First-principles data

SeMoO$_6$ (Cmmm, #65) was studied in DFT (r2SCAN), where its effective mass of electrons equals 0.40 m_e.
WMo3S8 (P-6m2) (-1.5% uniaxial strain along [11-20]) was studied in DFT-LDA (remark: doubtful), where its effective mass of electrons equals 0.56 m_e.
AgLiTe (Pnma, #62) was studied in DFT (PBEsol), where its effective mass of electrons equals 0.31 m_e.
ordered Hf$_{0.5}$Zr$_{0.25}$Ti$_{0.25}$O$_2$ (Pmm2, #25) was studied in DFT (PBE), where its effective mass of electrons equals 1.37 m_e.
Within DFT (PBEsol), ordered ZnS$_{0.2}$Se$_{0.4}$Te$_{0.4}$ (Imm2, #44) (uniaxial strain ∥ [100]: -0.8%) is found to have an effective mass of electrons of 0.10 m_e.
ordered Ge$_{0.3125}$Si$_{0.6875}$ (Pm, #6) (+1% biaxial strain parallel to (001)) was studied in PBE+rVV10L, where its effective mass of electrons equals 0.27 m_e.
In$_2$GaP$_2$As (Imm2, #44) was studied in DFT (PBE), where its effective mass of electrons equals 0.05 m_e.
Li4AsH (I41/a) (-2.25% uniaxial strain along [001], other dimensions held) was studied in PW91, where its effective mass of electrons equals 0.31 m_e.
Within DFT (PBEsol), ordered ZnIn$_{0.5}$Al$_{1.5}$O$_4$ (R$\bar{3}$m, #166) (P = 8 GPa) is found to have an effective mass of electrons of 0.31 m_e.
Within mBJ, PbZnS2 (P3m1) is found to have an effective mass of electrons of 0.57 m_e.
Within DFT (r2SCAN), ordered Sn$_{0.5}$Ge$_{0.5}$Se$_{0.25}$Te$_{0.75}$ (Cm, #8) (uniaxial strain ∥ [001]: +0.8%) is found to have an effective mass of electrons of 0.18 m_e.
Within DFT (PBEsol), BiSbO4 (P21/c) is found to have an effective mass of electrons of 0.50 m_e.
LiNbO$_2$ (P6$_3$/mmc, #194) (P = 4.5 GPa) was studied in mBJ, where its effective mass of electrons equals 1.79 m_e.
Within DFT-LDA, PbCaZr$_2$O$_6$ (I$\bar{4}$2m, #121) (remark: doubtful) is found to have an effective mass of electrons of 0.49 m_e.
Al$_2$Sc$_2$InGa$_2$N$_7$ (Imm2, #44) was studied in DFT (r2SCAN), where its effective mass of electrons equals 0.59 m_e.
ordered PbS$_{0.5}$Se$_{0.5}$ (P4/nmm, #129) (biaxially strained by +1.5% in the (001) plane, cell otherwise fixed) was studied in WC, where its effective mass of electrons equals 0.13 m_e.